Computed values

Compound, Case, Theory, Average distance from bismuth to the coordinated carboxyl oxygen [Å], Average Bi–O_w bond distance [Å], Number of solute–outer water hydrogen bonds with the solute as donor, Number of hydrogen bonds accepted from outer-sphere water molecules
[Bi(C4H5O6)(H2O)7]2+ cation in aqueous media, "square antiprismatic, singlet, ligand bound by 1 carboxyl O, protonated at alcohol O ×2 and carboxyl O; ligand, in any protonation state: L-tartrate", B3LYP-D4/C-PCM with 12 explicit outer waters, 2.547, 2.533, 11, 6